1. SnB2TiO6 [#148], neutral native oxygen interstitial, 40-atom supercell, elemental reference states: BLYP (remark: doubtful: it includes the strain energy of another functional's geometry) defect formation energy 1.28 eV
2. Y3GaO [#221], neutral gallium antisite on the yttrium site, 40-atom supercell, elemental reference states: PET-OMAD-S (machine-learned potential) defect formation energy 1.24 eV
3. GaAlS3 [R32], neutral Al interstitial, 70-atom cell, from the pure elements: PET-OMat-S (machine-learned potential) defect formation energy -0.11 eV
4. Ti2MnTe6 [#164], neutral tellurium monovacancy (site 1 of 3), 36-atom supercell, elemental reference states: r2SCAN meta-GGA (remark: doubtful: it includes the strain energy of another functional's geometry) defect formation energy 0.71 eV
5. In5GaP4As2 [#115], neutral indium monovacancy (next to 4 As), 24-atom supercell, elemental reference states: r²SCAN+SOC (remark: doubtful: it includes the strain energy of another functional's geometry) defect formation energy 3.93 eV
6. TiSiO4 [#216], neutral lithium interstitial, 24-atom supercell, elemental reference states: SevenNet-0+D3(BJ) (machine-learned potential) defect formation energy -0.05 eV
7. MoCoGa [#107], neutral molybdenum antisite on the gallium site, 27-atom supercell, elemental reference states: HSE06 hybrid DFT (remark: doubtful: it includes the strain energy of another functional's geometry) defect formation energy 0.67 eV
8. AgCu2SbTe4 [I-42m], neutral Sb vacancy, 40-atom cell, from the pure elements: HSE06 hybrid DFT (remark: doubtful: it includes the strain energy of another functional's geometry) defect formation energy 2.96 eV
9. Sr3AuSn3 [#2], neutral gold antisite on the tin site (next to 2 Sn), 28-atom supercell, elemental reference states: PET-OMAD-S (machine-learned potential) defect formation energy 0.35 eV
10. In9Sn2Bi [#123], neutral indium monovacancy (site 1 of 4), 24-atom supercell, elemental reference states: r2SCAN meta-GGA defect formation energy 0.26 eV
11. Ba2TiNbO6 [#123], neutral native titanium interstitial, 30-atom supercell, elemental reference states: SevenNet-0 (machine-learned potential) defect formation energy 4.05 eV
12. CsCu3S2 [#164], neutral sulfur monovacancy, 36-atom supercell, elemental reference states: MACE-MPA-0+D3(BJ) (machine-learned potential) defect formation energy 3.24 eV